one Cu adatom on Cu(100) with substitutional Pt at x = 0.25 in the first atomic layer
functional: transition-state theory on RPBE with r2SCAN+rVV10's prefactor
remark: not checked against measurements; the added element's arrangement is assumed
adatom hop rate per path along the easy diffusion direction at 25 °C: 1100 s⁻¹
adatom hop rate per path along the easy diffusion direction at 100 °C: 90000 s⁻¹
adatom hop rate per path along the easy diffusion direction at 250 °C: 1.4e+07 s⁻¹
adatom hop rate per path along the easy diffusion direction at 400 °C: 2.2e+08 s⁻¹

NiAl (space group Pm-3m, no. 221), point defect Ni_i
functional: LAK + defect scattering theory
remark: not checked against measurements; a host atom left its site as it relaxed
dρ_0/dc (c → 0): 10.8 μΩ cm per at.%

amorphous InGaZnO4 surface with an OH density of 6.9 nm⁻², reaction C4H9S* + H* → BuSH at a full inhibitor layer of butanethiol (bound by BuSH + OH* → C4H9S* + H2O; 5.2 per nm²), A = 1.16 nm² per cell
functional: transition-state theory on HSE06-D3(BJ)//r2SCAN+rVV10
remark: r2SCAN+rVV10 missed its lab check on layers' densities and losses; one patch of a glass that a learned potential made; the loss may only thin the layer; the slab has a lower form
log10 of net reaction events per site per second at 150 °C, disregarding competing reactions: -6.4
log10 of net reaction events per site per second at 250 °C, disregarding competing reactions: -1.8
log10 of net reaction events per site per second at 350 °C, disregarding competing reactions: 1.4
log10 of net reaction events per site per second at 450 °C, disregarding competing reactions: 3.4

antipolar orthorhombic Pbca HfO2 with a titanium cation fraction of 6.25%, coherent with the (111) plane of the polar phase at +3% biaxial strain, in its own most stable orientation, one SQS supercell (Hf30Ti2O64)
functional: DFT (LDA)
remark: not checked against measurements
minimum pseudocubic lattice parameter: 5.006 Å
intermediate pseudocubic lattice parameter: 5.042 Å
pseudocubic long-axis length: 5.227 Å

amorphous In-Zn oxide (In:Zn = 1:3), O atom (neighbours Zn at 1.96 Å (which has 4 O), Zn at 2.01 Å (4 O), Zn at 2.12 Å (5 O), In at 2.21 Å (6 O); H at 2.19 Å; 2.19 Å from the defect) at interstitial H (charge 0; as H on metal; nearest metals Zn at 1.9 Å, Zn at 2.2 Å, Zn at 2.7 Å, Zn at 2.7 Å and Zn at 2.9 Å)
functional: LAK on r2SCAN geometries
remark: a learned potential made the glass; this form is never the stable one in HSE06
integrated s spin density within the atom's PAW sphere: 0.008 electrons
p component of the local spin magnetization in the PAW sphere: 0.146 electrons

SiOCH, modeled as methylated amorphous SiO2 with 2.8 Si-CH3 and 1.4 OH per nm², reaction OH* + AcOH → OAc* + H2O (AcOH = acetic acid), supercell area 1.45 nm², p_gas = 10 Pa
functional: transition-state theory on HSE06-D3(BJ)//r2SCAN+rVV10
remark: r2SCAN+rVV10 missed its lab check on sticking probabilities; a lower, reacted state exists; one patch of a glass that a learned potential made; the slab may have a lower form
log10 of net reaction events per site per second at 150 °C, disregarding competing reactions: -1.7
log10 of net reaction events per site per second at 250 °C, disregarding competing reactions: -1.6
log10 of net reaction events per site per second at 350 °C, disregarding competing reactions: -1.5
log10 of net reaction events per site per second at 450 °C, disregarding competing reactions: -1.5

adlayer of CH3 on the Si-terminated (110) surface of Mo5Si3, in-plane cell area 1.01 nm²
functional: rev-vdW-DF2
electron work function at a surface coverage of 10.9 nm⁻²: 3.61 eV
adsorbate Bader charge, averaged over the adlayer, at 10.9 adsorbates/nm²: -0.60 e

Mo(110) + (2×1)-O(3-fold hollow) at θ = 1/2, reaction Hf(NMe2)4 → C8H23HfN4* + H* (by C-H scission, on the surface's metal atoms; Hf(NMe2)4 = tetrakis(dimethylamido)hafnium), A = 1.12 nm² per cell
functional: RPBE//r2SCAN+rVV10
remark: r2SCAN+rVV10 missed its lab check on barriers; a lower path may exist; crowded by its periodic images; other bonds change too
ETS relative to the separated reactants: 1.42 eV

NiPdTe (space group Pnma, no. 62), crystal structure from r²SCAN, cell edges b, c, a in order of increasing length
functional: LAK + Boltzmann transport with a constant relaxation time
remark: the same calculation in r2SCAN missed its lab check on Hall coefficients for a constant mean free path
low-field Hall coefficient R0 for H ∥ a at T = 295 K: -0.614 ×10⁻¹⁰ m³/C
295 K ordinary Hall coeff. (low field, B along b, − for electrons, + for holes): -4.94 ×10⁻¹⁰ m³/C
normal Hall coefficient at 295 K in a weak magnetic field parallel to c (negative for n-type conduction): 4.36 ×10⁻¹⁰ m³/C
orientationally averaged weak-field ordinary Hall coefficient at 295 K: -0.397 ×10⁻¹⁰ m³/C

Cl_O in amorphous In-Ga-Zn-O (In:Ga:Zn = 3:1:1), n-type limit (EF at the CBM), chemical potentials set by ½Cl2 and ½O2, original first shell of the O site: Ga at 1.83 Å, In at 2.07 and 2.20 Å
functional: HISS
remark: a learned potential made the glass; not checked against measurements; one site in one model
defect formation energy, q = +1: 1.89 eV

SrTiO3 in its perovskite form, (001) film clamped to the lattice of SrMoO3, space group Ima2, pseudocubic axes a ≤ b
functional: r2SCAN+rVV10
remark: not checked against measurements; omits the quantum motion that keeps real SrTiO3 non-polar
polar displacement parallel to a averaged over titanium sites: 0.104 Å
mean polar off-centring of titanium along the b axis: 0.104 Å
average polar shift of Ti in the c direction: 0.000 Å

amorphous InGaZnO_x (In/Ga/Zn molar ratio 2/1/3), metal atom (of those within 4 Å) whose 1s level changes most at an O vacancy (charge +2)
functional: LAK ΔSCF on r2SCAN geometries
remark: not checked against measurements; a learned potential made the glass
intersite spread in the chemical shift of the In 3d photoelectron binding energy (1σ, restricted to the 4 sites where that atom is In): 0.29 eV

ligand-exchange pathway from BBr3 + Si2H6 to BHBr2 + SiH3SiH2Br in the gas phase
functional: ωB97M-V//ωB97X-D3(BJ)
remark: not checked against measurements
298 K activation enthalpy for the singlet channel measured from the separated-reactant asymptote: 74.0 kJ mol⁻¹

Zr5Rh2In4 (space group Pbam, no. 55), r2SCAN-relaxed structure, c < a < b
functional: DFT-HSE06
ballistic conductance per unit area across the (111) plane: 0.328 ×10¹⁵ S/m²

YPb2 (space group Cmcm), r2SCAN structure, axes c < a < b
functional: HSE06 + Boltzmann transport with a constant mean free path
remark: not checked against measurements
transverse orbital magnetoresistance Δρ/ρ at Bλ = 100 T nm (averaged over three axes): 2.9 %
transverse orbital magnetoresistance Δρ/ρ at Bλ = 1000 T nm (averaged over three axes): 60 %
longitudinal orbital magnetoresistance Δρ/ρ at Bℓ = 100 T nm, averaged over three axes: 1.5 %
longitudinal orbital magnetoresistance Δρ/ρ at Bℓ = 1000 T nm, averaged over three axes: 28 %

Pca2₁ ZrO2 with Sr on 3.12% and Ta on 6.25% of the cation sites, zero stress, single Zr29Ta2SrO64 SQS, single domain, axis 1 ∥ long axis, axis 3 ∥ P (fluorite reference)
functional: DFT-PBEsol
remark: not checked against measurements
elastic tensor component C44: 79 GPa
elastic tensor component C55: 81 GPa
elastic tensor component C66: 117 GPa

gas-phase dissociative electron attachment e⁻ + Al(nPr)Cl2 → AlCl2 + nPr⁻
functional: ωB97M-V//ωB97X-D3(BJ)
remark: not checked against measurements
thermodynamic threshold (T = 0 K): 3.53 eV

gas-phase reaction Mn(MeCp)(CO)3 + HF → MnF(CO)3 + MeCpH
functional: PBE0-D3(BJ)
remark: not checked against measurements; the saddle lies below the separated products; the barrier from the reactants' complex may be much higher
ΔH^‡ at 298 K for one step, referenced to isolated reactants: 150.6 kJ mol⁻¹
entropy of the transition state relative to the separated reactants at 298 K and 1 bar, single step: -130 J/(mol K)

gaseous TaH2Cl⁻, quartet, anion of: chlorodihydridotantalum
functional: r2SCAN-D4//ωB97X-D3(BJ)
remark: a ground state's spin is unsure
electronic energy difference E(doublet) − E(quartet): 0.21 eV

Ta (space group Im-3m, no. 229), under negative hydrostatic pressure
functional: DFT-PBEsol
remark: past the first instability in r2SCAN
stress under hydrostatic tension at 20% mean linear strain: 38.0 GPa
stress under hydrostatic tension at 22% mean linear strain: 37.2 GPa

diffusion of the interstitial H along the Σ5 (310)[001] symmetric tilt grain boundary in CsCl-type IrAl
functional: DFT-r2SCAN
remark: not checked against measurements
E_segr vs the same defect in bulk IrAl (<0 = bound): -1.61 eV

aluminum (110) surface, bare before adsorption, with 13.3 × 10¹⁴ N atoms/cm² adsorbed, reaction N(g) → N(surface), surface area of 0.90 nm² per cell
functional: RPBE//r2SCAN+rVV10
remark: r2SCAN+rVV10 missed its lab check; a rebuilt layer, which a real surface needn't reach
average ΔE of reaction over the coverage range from zero to the present coverage: -6.68 eV

free pair of neutral nickel and xenon atoms, lowest electronic state found, relative to the separated-atom limit
functional: scalar-relativistic Hartree-Fock
remark: not checked against measurements
interaction energy at a separation of 2.2 Å: 3.352 eV
interaction energy at a separation of 2.4 Å: 2.138 eV
interaction energy at a separation of 2.6 Å: 1.409 eV
interaction energy at a separation of 2.8 Å: 0.945 eV

C-segregated Cu(111)/wz-AlN(000-1) coincidence interface, N-terminated, area per solute 0.72 nm², supercell with 13:9 surface cells, rotation angle 13.9°, in-plane strains in AlN of -2.2% and -2.2%
functional: DFT-r2SCAN
remark: not checked against measurements; an idealized interface, with no sites tried inside the AlN
E_seg at the most stable segregation site, relative to an interstitial site in bulk Cu (negative if bound): -0.58 eV

gas-phase reaction Co(iPr-amd)3 + H2O → Co(OH)(iPr-amd)2 + HiPr-amd, iPr-amd: N,N'-diisopropylacetamidinato
functional: transition-state theory on PBE0-D3(BJ)
remark: not checked against measurements; the products need a change of spin; the barrier from the reactants' complex may be much higher
log10 k_eff (s⁻¹) per molecule at 100 Pa co-reactant pressure and 200 °C: -5.7
log10 k_eff (s⁻¹) per molecule at 100 Pa co-reactant pressure and 300 °C: -4.3
log10 k_eff (s⁻¹) per molecule at 100 Pa co-reactant pressure and 400 °C: -3.3

a Si dangling bond (backed by three N) with added Cl near the interface of SiO2 on Si3N4, 2.0 Å into the amorphous Si3N4 from interface 1
functional: HISS
remark: one site in one model; the site was built around H, so may be tight; a lower structure may be missing; not checked against measurements
energy gain on capture of a free Cl atom (positive if bound) without change of the charge state 0: 4.55 eV
Cl binding energy with EF at the valence band edge of a-Si3N4 (free-atom reference, positive = bound): 3.04 eV
Cl binding energy with EF at midgap of a-Si3N4 (free-atom reference, positive = bound): 4.55 eV
dissociation energy for release of a free Cl atom, EF = E_CBM of a-Si3N4: 2.70 eV

*CHCCHC → *CCHCC + *H over Ru(10-15)
functional: rev-vdW-DF2
carbon-hydrogen distance in the activated complex (bond being broken): 1.56 Å
ν‡ (magnitude of the imaginary frequency, fixed slab): 822 cm⁻¹
net adsorbate charge at the transition state from Bader analysis: -1.18 e
zero-point energy correction to the forward activation energy: -0.15 eV

polar orthorhombic (Pca21) HfO2 with Ti on 6.25% of the cation sites, stress-free, one quasi-random Hf30Ti2O64 cell
functional: DFT-PBEsol
remark: not checked against measurements
Hill-averaged bulk modulus: 207 GPa
polycrystalline shear modulus in the Hill approximation: 110 GPa

amorphous In-Ga-Zn oxide (In:Ga:Zn = 2:1:2), O atom (bonded to 3 In and 1 Zn; 3.92 Å from the defect) at interstitial H (charge -1; as H on metal; nearest metals In at 1.8 Å, In at 2.0 Å, In at 3.0 Å, Ga at 3.0 Å and Zn at 3.2 Å)
functional: LAK on r2SCAN geometries
remark: such values missed their lab check; a learned potential made the glass; usually not the lowest form at this charge
NQCC C_Q for ¹⁷O: 3.50 MHz

5-layer stack of BN in Ab Bc Cb Ac Cb stacking, bottom-up stacking notation, uppercase anions
functional: HSE06 on r2SCAN+rVV10 geometries
remark: not checked against measurements
conduction band minimum at M relative to the top vacuum level: -1.039 eV
CBM weight on layer 1 from the bottom: 9 %
CBM weight on layer 2 from the bottom: 36 %
CBM weight on layer 3 from the bottom: 38 %
CBM weight on layer 4 from the bottom: 14 %
CBM weight on layer 5 from the bottom: 2 %

H⁻ + TiF2⁺ ion-pair channel of gas-phase TiHF2 under electron impact
functional: ωB97M-V//ωB97X-D3(BJ)
remark: not checked against measurements
thermodynamic threshold (T = 0 K): 9.87 eV

diamond cubic Si, point defect Co_Si, charge state -1
functional: DFT-r2SCAN
remark: rough, as its electronic state depends on the k-points; its structure depends on the supercell's size
on-site IFC of Co (softest axis): 12.1 eV/Å²
on-site IFC of Co (intermediate axis): 12.8 eV/Å²
on-site force constant of Co along the stiffest direction: 19.6 eV/Å²